[LDA] CaAgZnSi2 (space group I-4m2): formation energy from the elements = -0.4 eV atom⁻¹
[PET-OMat-S (machine-learned potential)] TlCuGa2Te4 (space group I-42m): formation energy from the elements = -0.2 eV atom⁻¹
[PBEsol] HfRuIn5 (space group P4/mmm): formation energy from the elements = -0.1 eV atom⁻¹
[PBEsol] CoVAl (space group I4mm): formation energy from the elements = -0.3 eV atom⁻¹
[PET-OMat-S+D3(BJ) (machine-learned potential)] SbAlBr6 (space group C2/m): formation energy from the elements = -1.1 eV atom⁻¹
[RPA@PBEsol] PtAlNi (space group P3m1) (remark: doubtful: it includes the strain energy of another functional's geometry): formation energy from the elements = -0.4 eV atom⁻¹
[SOGGA] In2Al3NSb4 (space group R3m): formation energy from the elements = 0.1 eV atom⁻¹
[r²SCAN] Co4Al3Si (space group P4/mmm): formation energy from the elements = -0.5 eV atom⁻¹
[LDA] AgYF4 (space group P4/mmm): formation energy from the elements = -3.2 eV atom⁻¹
[HSE06] ordered In2Se0.5S0.5 (space group P-3m1) (remark: doubtful: it includes the strain energy of another functional's geometry): formation energy from the elements = -0.3 eV atom⁻¹
[AM05] Ta2Pd3Pt3 (space group Pmmm) (remark: doubtful: it includes the strain energy of another functional's geometry): formation energy from the elements = -0.6 eV atom⁻¹
[MS1] GdNaS2 (space group R-3m) (remark: doubtful: it includes the strain energy of another functional's geometry): formation energy from the elements = -2.0 eV atom⁻¹
[PBEsol] Ge4Sn3Se2Te5 (space group R3m): formation energy from the elements = -0.2 eV atom⁻¹
[r²SCAN] FeMnO3 (space group P21/m) (remark: doubtful: it includes the strain energy of another functional's geometry): formation energy from the elements = -1.7 eV atom⁻¹
[PBEsol] YGaCO (space group P63mc): formation energy from the elements = -1.4 eV atom⁻¹
[SG4] TlNa2Bi (space group Pmmn): formation energy from the elements = -0.3 eV atom⁻¹
[PBEsol] NiGaPb2O6 (space group R3): formation energy from the elements = -1.1 eV atom⁻¹
[r²SCAN] Cu2CdSnSeS3 (space group P1): formation energy from the elements = -0.5 eV atom⁻¹
[vdW-DF2] Co2NiCu2Al5 (space group Cm) (remark: doubtful: it includes the strain energy of another functional's geometry): formation energy from the elements = -0.4 eV atom⁻¹
[r²SCAN] ordered InP0.5As0.25Sb0.25 (space group Pmm2): formation energy from the elements = -0.3 eV atom⁻¹
[HSE06] CdBiAsO5 (space group P-1): formation energy from the elements = -1.3 eV atom⁻¹
[TM] Cu7PtIn (space group Imm2) (remark: doubtful: it includes the strain energy of another functional's geometry): formation energy from the elements = -0.1 eV atom⁻¹
[PBEsol] CuMn2IO6 (space group R3): formation energy from the elements = -0.9 eV atom⁻¹
[PBEsol] BaSrZn2Si2 (space group P-6m2): formation energy from the elements = -0.4 eV atom⁻¹